Simulation summary

vdW-DF2 run on ordered Cd0.5Zn0.5S (1 0 0) surface in Pna21, 10.2 Å film finished: calculated E_gap = 1.60 eV
DFT (r2SCAN) run on hafnium titanium nitride HfTi5N5 in C2/m, substitutional W impurity at the Hf site, 1 in 4 finished: lattice parameter a = 9.549 angstrom, unit-cell edge length b = 4.303 angstrom, lattice parameter c = 6.027 angstrom, average distance from the impurity site to the 6 nearest atoms = 2.140 angstrom, per-atom volume change ΔV/V0 = -0.997 %
hybrid DFT (HSE06) run on cristobalite-type GeO2 (1 0 0) surface in P41212, 12.5 Å film finished: IP = 9.29 eV
r2SCAN+D3(BJ)-ATM run on Ag2Zn8Ga in C2/m, (100) surface, 13.4 Å film finished: γ_surf = 1.26 J m⁻²
HSE06+D3(BJ) run on magnesium scandium bromide MgSc2Br6 in C2/m, sheet, 1 layer finished: vacuum work function = 3.55 eV
hybrid DFT (HSE06) run on magnesium palladium arsenide MgPd2As, (001) film, about 8 Å thick (on the ordered crystal's own axes) finished: calculated E_gap = 0.00 eV
vdW-DF3-opt1 run on silver silicide Ag8Si in C2/m finished: calculated E_gap = 0.00 eV
vdW-DF3-opt1 run on molybdenum copper selenide MoCu3Se4 in P-43m, neutral antisite Se on the Mo sublattice, 32-atom cell, from the pure elements (remark: doubtful: it includes the strain energy of another functional's geometry) finished: E_f = 1.95 eV